Computed values

| Compound | Space group | Case | Functional | Remark | Result |
|---|---|---|---|---|---|
| monoclinic ordered Mg0.25Cd0.25Zn0.5O | Pc | temperature: 300 | DFT-r2SCAN | - | κL,c(300 K) from DFT (r2SCAN) + phonon BTE 12.65 W/mK |
| orthorhombic Hf3SiN | Cmcm | - | r2SCAN, from the optical spectrum | - | ħω_p (Drude) 3.57 eV |
| hexagonal K2Au7Cd12 | P-6 | - | DFT-r2SCAN | - | shear modulus μ 9 GPa; Young's modulus of elasticity 24 GPa |
| rhombohedral CrVO3 | R3c | - | Boltzmann equation in r2SCAN+U | without scattering by spins | r2SCAN+U anisotropy ratio (max/min) of the lattice thermal conductivity at room temperature 1.1; r2SCAN+U phonon thermal conductivity at room temperature in the direction of poorest heat conduction 28.04 W/mK; r2SCAN+U BTE lattice thermal conductivity κ_lat at room temperature, averaged over x, y and z 28.97 W/mK |
| epsilon-iron monosilicide | P213 | (1 0 0)-oriented surface, no spin | DFT-PBEsol | - | surface formation energy 2.73 J/m^2 |
| ZnBeS2 | R3m | - | DFT-r2SCAN | - | compression modulus 86 GPa |
| LuMgCrS4 | Imma | - | DFT-r2SCAN | - | magnetic moment per atom 0.00 μB per atom |
| Pd2Bi | I4/mmm | - | DFT-r2SCAN | - | formation enthalpy -0.23 eV atom⁻¹ |
| orthorhombic Ca3AsN | - | - | r2SCAN+rVV10 | - | shear modulus μ 50 GPa; Young's modulus of elasticity 121 GPa |
| tetragonal Cu6TiO8 | I422 | - | Boltzmann equation in r2SCAN+U | without scattering by spins | lattice thermal conductivity anisotropy κ_max/κ_min at room temperature (r2SCAN+U, BTE) 1.00; r2SCAN+U BTE phonon thermal conductivity κph in the direction of poorest heat conduction at room temperature 6.71 W/mK; κl,avg at room temperature from r²SCAN+U 6.72 W/mK |
| trigonal BaMnTeO6 | P312 | - | DFT-r2SCAN | - | thermal-conductivity-weighted median phonon mean free path at room temperature from r2SCAN BTE calculations 27.7 nm; proportion of heat-carrying phonon scattering due to four-phonon interactions in an r2SCAN BTE calculation at room temperature 5.7 % |
| orthorhombic MnCoP | Pnma | (2 1 0)-oriented surface | DFT-r2SCAN | - | surface formation energy 1.63 J/m^2 |
| rhombohedral dimolybdenum trioxide (Mo2O3) | R-3c | temperature: 300, mass of: Mo, mass: 27.0 | Boltzmann equation in the hybrid HSE06, with Mo's mass set to 27 | - | average fractional linewidth Γ/ω at room temperature from the HSE06 phonon BTE with a fictitious mass for one atomic species 0.26 %; wave-like tunneling fraction of κL at room temperature from the HSE06 Boltzmann transport equation with one element's atomic mass altered 0.43 %; 4ph share of the total scattering rate of heat-carrying phonons at room temperature (HSE06 phonon BTE, mass substitution on one element) 1.3 %; κL-weighted median phonon MFP at room temperature (HSE06 BTE, one element's atomic mass modified) 81.0 nm |
| Sc2SeS2 | Immm | - | perturbation theory (r2SCAN) | - | electronic dielectric constant supplied to AMSET 7.7 |
| orthorhombic Hf3SnC | Cmcm | (1 3 0)-oriented surface | DFT-r2SCAN | - | work function 4.03 eV |
| beta-lithium metagallate | - | (1 1 0)-oriented surface | r2SCAN+rVV10 | may be polar | surface formation energy 1.72 J/m^2 |